First-principles data

DFT (PBEsol) predicts that the band of the O-H stretch of weakly hydrogen-bonded OH bonded to Si (the lower in wavenumber of 2 such; one mode per cell) at the reacting site before the step Hf-O-H* + AlMe3 → Hf-O-AlMe2* + CH4 (earlier: HfCl4 binds at O-H and loses Cl as HCl, then H2O replaces the grafted group's Cl with OH, releasing HCl (three times)) on SiO2(101) (α-cristobalite, 4.9 single silanols/nm²) (1.6 nm² cell) (remark: not checked against measurements; rough, from few k-points) has a sum of the two in-plane components of the infrared intensity per cell of 520 km/mol. DFT (PBEsol) gives the band of the symmetric Ge-H stretch of GeH3 bonded to Si (one mode per cell) at the reacting site after the step Ge2H6(g) → GeH3* + GeH3* (at the two atoms of one dimer (bare Si and bare Ge)) on otherwise H-terminated Si(001)-2×1 (2.4 nm² cell) (remark: not checked against measurements; the product may have lower forms) an IR band intensity per simulation cell (electric field along the surface normal) of 18 km/mol.